Computed values

Q: What does DFT (r2SCAN) give for YAg<sub>2</sub>Zn<sub>3</sub> (space group P6/mmm)?
A: The volume per atom is 17.9 Å³/atom.

Task: estimate the DFT (r2SCAN) result for samarium pyrogermanate (space group C2/m).
Answer: volume per atom 14.8 Å³/atom

Task: estimate the DFT (r2SCAN) result for Ba<sub>3</sub>Ti<sub>3</sub>O<sub>8</sub> (space group C2/m).
Answer: density 5.80 g cm⁻³, energy relative to competing phases 29 meV atom⁻¹, energy of cohesion 6.30 eV atom⁻¹ and DOS(E<sub>F</sub>) 0.19 per eV per atom

Task: estimate the DFT (r2SCAN) result for the (121) facet of Mg<sub>2</sub>SnS<sub>4</sub> (space group Pnma).
Answer: specific surface energy 0.53 J/m²

Q: What does r²SCAN0 give for double perovskite Cs<sub>2</sub>NaInF<sub>6</sub>?
A: The heat of formation is -3.08 eV atom⁻¹.

Task: estimate the the study of doping limits (r²SCAN+rVV10, against HSE06's band edges) result for Sc<sub>2</sub>SnTe<sub>4</sub> (space group Pnma).
Answer: E<sub>pin</sub>(p-type) − E<sub>VBM</sub> -0.07 eV, n-type doping limit (E<sub>CBM</sub> − E<sub>F</sub>) 0.48 eV and doping limit (lesser of n-type and p-type) -0.07 eV

Task: estimate the DFT (r2SCAN) result for hcp ruthenium metal (space group P6<sub>3</sub>/mmc).
Answer: shear modulus 210 GPa and Young's modulus 522 GPa
When it is measured, the shear modulus is 176 GPa and the Young's modulus is 413.7 GPa (annealed).

Q: What does the study of a defect (r²SCAN+rVV10, along one configuration coordinate) give for P on Se's site in Mg2TeSe (space group R3m)?
A: The full width at half height of the defect luminescence band at room temperature is 0.38 eV and the Huang–Rhys parameter S of the defect center is 12.9.

Q: What does r²SCAN+rVV10 give for the (101) facet of PtSe (space group P4<sub>2</sub>/mmc)?
A: The specific surface energy is 0.93 J/m².

Q: What does DFT (r2SCAN) give for the (11-23) facet of Nb<sub>5</sub>N<sub>6</sub> (space group P6<sub>3</sub>/mcm)?
A: The specific surface energy is 2.14 J/m².

Task: estimate the r²SCAN+rVV10 result for a neutral Cu vacancy in Ca3CuAg (space group P21/m).
Answer: vacancy-induced Δμ<sub>tot</sub> 0.00 Bohr magnetons

Q: What does hybrid DFT (HSE06) give for Rb<sub>2</sub>SiTe<sub>5</sub> (space group I4/mcm)?
A: The computed minimum direct energy gap is 1.20 eV and the computed energy gap including spin-orbit interaction is 1.01 eV.

Q: What does DFT (r2SCAN) give for CrIr<sub>3</sub> (space group Pm-3m)?
A: The average energy of a set of vacancies is 2.62 eV.

Task: estimate the DFT (r2SCAN) result for the (001) facet of ZrHg<sub>2</sub> (space group I4/mmm) (remark: on (001), next to Hg and Zr).
Answer: dissociative chemisorption energy of H<sub>2</sub> with fragments on neighbouring sites at the r²SCAN level 1.08 eV and r2SCAN TS energy for H<sub>2</sub> dissociation relative to the gas-phase molecule and clean surface 1.13 eV

Task: estimate the DFT (r2SCAN) result for a neutral O vacancy in NaNdTiO4 (space group P-421m) (O-rich).
Answer: energy of formation 6.00 eV

Task: estimate the r²SCANh result for a neutral V<sub>Se</sub> center in ZnAlAsSe (space group R3m) (in the selenium-rich limit).
Answer: energy of formation 4.26 eV